## β-Si3N4 (space group P63/m), interstitial Pt, charge +1, spin 1/2, about Ci symmetry, nucleus: Pt with 6 N at 2.40 to 2.67 Å, part of the defect and with the most spin
PBEsol on HSE06 geometries results
atomic spin population (Voronoi partitioning): 0.625 electrons

## 4H-SiC (space group P6₃mc), vacancy-magnesium pair (VC–MgSi), 4H polytype, charge -1, spin 1/2, on the hexagonal site of C and the quasi-cubic site of Si, about Cs symmetry, nucleus: Si with 4 C at 1.88 to 1.89 Å, 6.26 Å from the atom with the most spin, mean of 2 alike
PBEsol on HSE06 geometries results
atomic spin population (Voronoi partitioning): 0.011 electrons

## HfZrO4 (space group Pc), Ti on Hf's site, polar orthorhombic phase, Hf and Zr in alternate (001) planes, charge +2, spin 1, about C1 symmetry, nucleus: Ti with 7 O at 1.90 to 2.21 Å, part of the defect, 2.21 Å from the atom with the most spin
r²SCAN on HSE06 geometries results
remark: a lower, rearranged state exists
atomic spin population (Voronoi partitioning): -0.053 electrons

## Si-I, substitutional chromium (CrSi), charge 0, spin 1, about Td symmetry, nucleus: Si with 4 Si at 2.35 to 2.36 Å, 5.95 Å from the atom with the most spin, mean of 12 alike
DD-PBE0 on HSE06 geometries results
remark: may be spin-contaminated
atomic spin population (Voronoi partitioning): -0.013 electrons

## monoclinic HfO₂, vacancy-carbon pair (VO–CO), charge -1, spin 1/2, on the O site with 4 Hf at a mean 2.20 Å and the O site with 3 Hf at a mean 2.08 Å, about C1 symmetry, nucleus: Hf with 7 O at 2.05 to 2.26 Å, 3.37 Å from the atom with the most spin
r²SCAN on HSE06 geometries results
atomic spin population (Voronoi partitioning): 0.006 electrons

## α-quartz SiO₂ (space group P3₂21), hydrogen-vacancy pair (Hᵢ–V_{Si}), charge +1, spin 1, about C1 symmetry, nucleus: Si with 4 O at 1.61 to 1.62 Å, 3.29 Å from the atom with the most spin
PBEsol on HSE06 geometries results
atomic spin population (Voronoi partitioning): 0.000 electrons

## monoclinic ZrO₂, zirconium self-interstitial (Zrᵢ), charge +1, spin 1/2, about C1 symmetry, nucleus: Zr with 7 O at 2.05 to 2.28 Å, 5.32 Å from the atom with the most spin
HSE06 results
atomic spin population (Voronoi partitioning): 0.005 electrons
net s-electron spin within the atom's projector augmented-wave sphere: 0.001 electrons
d contribution to the site's PAW-sphere spin magnetisation: 0.004 electrons

## InGaZnO₄ (indium gallium zinc oxide) (space group P2/m), substitutional phosphorus on the oxygen site (PO), Ga and Zn ordered in rows, charge +2, spin 1/2, on the O site with 2 Ga and 2 Zn at a mean 2.03 Å, about C1 symmetry, nucleus: P with 1 O at 1.61 Å, 1 Zn at 2.30 Å and 2 Ga at 2.32 Å, part of the defect and with the most spin
DD-PBE0 on HSE06 geometries results
remark: this charge is never the stable one
atomic spin population (Voronoi partitioning): 0.493 electrons

## sinoite (Si₂N₂O), vacancy-nitrogen pair (VO–NO), charge 0, spin 1/2, about Cs symmetry, nucleus: Si with 1 O at 1.62 Å and 3 N at 1.72 to 1.73 Å, 3.85 Å from the atom with the most spin, mean of 2 alike
r²SCAN on HSE06 geometries results
atomic spin population (Voronoi partitioning): 0.000 electrons